| Formula | Symmetry | Case | Functional | Remark | Peak photon energy emitted if electron capture by the +1 charge state is radiative [eV] |
|---|---|---|---|---|---|
| ScAl7N8 | Cm | interstitial P, an ordered alloy | r2SCAN with HSE06 band edges | a lower state may be missing; such peaks were too low in GaN | 2.31 |
| magnesium zinc selenide MgZn₇Se₈ | F-43m | germanium-for-selenium substitution, an ordered alloy, on the 16e site with 4 Zn neighbours at a mean 2.47 Å | r2SCAN with HSE06 band edges | may be too deep; such peaks were too low in GaN | 1.08 |